DFT results

Calculations on a neutral scandium vacancy defect in AsBaO5Sc (C2/c) (32-atom cell) with vdW-DF2 yield a calculated electronic gap between occupied and empty levels of 0.147 eV.
Calculations on a neutral Lu interstitial in Lu2ZnO4 (C2/m) (28-atom cell) with r2SCAN+D3(BJ) yield a calculated electronic gap between occupied and empty levels of 0.519 eV.